r²SCAN run on KLaSi in Pnma finished: formation energy = -0.3 eV per atom
r²SCAN run on MoGa2B in No. 2 finished: formation energy = -0.1 eV per atom
r²SCAN+rVV10 run on Ni2Se3 in No. 59 finished: formation energy = -0.2 eV per atom
r²SCAN+rVV10 run on PmP2O6Br in Pbcm finished: formation energy = -2.6 eV per atom